zinc-blende gallium antimonide [F-43m, cubic], Si-H pair (Si_Sb–H_i), charge state 0, C_3v symmetry
functional: r²SCAN
bond length H-Si (at the defect, 64-site cell, one k-point): 1.560 Å
net spin moment: 0 μB